| Compound | Symmetry | Case | Method | Remark | Result |
|---|---|---|---|---|---|
| PtNi2Si4 | R-3m | at 9 GPa | r2SCAN+rVV10 | - | calculated E_gap 0.00 eV |
| MnAl | P4/mmm | at 5 GPa | DFT-PBEsol | - | volume per atom 12.0 Å3/atom |
| CaAgGaTe3 | Cm | - | DFT (LDA) | - | volume per atom 33.0 Å3/atom |
| ordered HgS0.75Se0.25 | I4/mmm | - | DFT-PBEsol | without LO-TO splitting | ω_max(Γ) 242 cm-1 |